Simulation summary

According to r2SCAN+rVV10//rev-vdW-DF2, the reaction CH* → C* + H* on Si-terminated tetragonal WSi2(112) precovered with 12.1 O per nm² (1.24 nm² cell) (remark: the same calculation in rev-vdW-DF2 missed its lab check on clean surfaces' barriers; the surface itself rearranges; the layer rearranges into a higher form than its reference, and a lower one may exist; may include a further rebuilding of the surface) has an activation barrier from the adsorbed reactant of 0.86 eV, a reverse activation barrier from the separately adsorbed products of 0.39 eV and an energy of the transition state less that on the clean surface, both relative to the gas of -0.33 eV.